First-principles data

[r2SCAN meta-GGA] Al2Cu3Ni2Pt3 in Pm (remark: doubtful: the result may have an error that comes from the set-up or the analysis): average first-shell bond length around the Pt site = 2.714 angstrom
[r2SCAN meta-GGA] GePt5 in C2/m: average first-shell bond length around the Pt site = 2.815 angstrom